Cd2Mg2Cs4AsP3 (space group Fmm2) was studied in r2SCAN meta-GGA, where its alloy formation enthalpy from the P-4m2 parent compounds Cs2MgCdP2 and Cs2MgCdAs2 equals 1.583 meV/atom.